r²SCAN (VASP) run on C (Fd-3m), O on C's site at the intrinsic stacking fault on (111), charge 0, relative to its site in the bulk (remark: not checked against measurements) finished: relative energy of the site with local hexagonal stacking at a distance of 0.3 Å from the middle of the fault = -1.045 eV, relative energy of the site with local hexagonal stacking at a distance of 1.8 Å from the middle of the fault = -0.774 eV, segregation energy in a cubic-stacked layer 2.3 Å from the fault centre = -0.194 eV, segregation energy in a cubic-stacked layer 3.9 Å from the fault centre = 0.047 eV, segregation energy in a cubic-stacked layer 10.1 Å from the fault centre = 0.000 eV
harmonic transition-state theory on r²SCAN+rVV10//rev-vdW-DF2 run on the reaction Ni(CH2CHCH2)(Cp)* → Ni(cyclo[CCHCHCHCH])(CH2CHCH2)* + H* on Si-terminated NiSi2(111) precovered with 2.6 N(CH3)2 per nm², 1.15 nm² cell (remark: the same calculation in rev-vdW-DF2 missed its lab check on clean surfaces' barriers; may be too fast, as any rise to the separated fragments isn't counted) finished: decadic logarithm of the forward rate coefficient in s⁻¹ at 200 °C = 1.7, decadic logarithm of the forward rate coefficient in s⁻¹ at 300 °C = 3.7, decadic logarithm of the forward rate coefficient in s⁻¹ at 400 °C = 5.1, log10(reaction probability per collision from the gas) at 300 °C, site blocking by the layer ignored = -2.6